Simulation summary

Sn4ZnAg3Ba2 (P-4m2); r2SCAN; absorptive part of the interband relative permittivity at 3 eV 11; absorptive part of the interband relative permittivity at 5 eV 5.4
La4GeP2S (P2/m); r2SCAN+rVV10; absorptive part of the interband relative permittivity at 0.5 eV 24; absorptive part of the interband relative permittivity at 0.75 eV 20; absorptive part of the interband relative permittivity at 1 eV 13; absorptive part of the interband relative permittivity at 1.25 eV 9.9; absorptive part of the interband relative permittivity at 1.5 eV 8.5; absorptive part of the interband relative permittivity at 2 eV 7.5
PtNiTa (Ama2); r2SCAN; absorptive part of the interband relative permittivity at 3 eV 30; absorptive part of the interband relative permittivity at 5 eV 13
Zr7Y (Fm-3m); r2SCAN; absorptive part of the interband relative permittivity at 0.5 eV 32; absorptive part of the interband relative permittivity at 0.75 eV 39; absorptive part of the interband relative permittivity at 1 eV 38; absorptive part of the interband relative permittivity at 1.25 eV 31; absorptive part of the interband relative permittivity at 1.5 eV 23; absorptive part of the interband relative permittivity at 2 eV 17
Ga4Pd3RhY2 (P-4m2); r2SCAN; absorptive part of the interband relative permittivity at 0.5 eV 90; absorptive part of the interband relative permittivity at 0.75 eV 45; absorptive part of the interband relative permittivity at 1 eV 31; absorptive part of the interband relative permittivity at 1.25 eV 22; absorptive part of the interband relative permittivity at 1.5 eV 18; absorptive part of the interband relative permittivity at 2 eV 11
Sn2Cu4La3Ge2 (Immm); r2SCAN; absorptive part of the interband relative permittivity at 3 eV 16; absorptive part of the interband relative permittivity at 5 eV 9.7
Au4MgLa2Ge3 (P-4m2); r2SCAN; absorptive part of the interband relative permittivity at 0.5 eV 57; absorptive part of the interband relative permittivity at 0.75 eV 39; absorptive part of the interband relative permittivity at 1 eV 27; absorptive part of the interband relative permittivity at 1.25 eV 19; absorptive part of the interband relative permittivity at 1.5 eV 17; absorptive part of the interband relative permittivity at 2 eV 18
ZnIrSc2 (P4/mmm); r2SCAN; absorptive part of the interband relative permittivity at 3 eV 11; absorptive part of the interband relative permittivity at 5 eV 12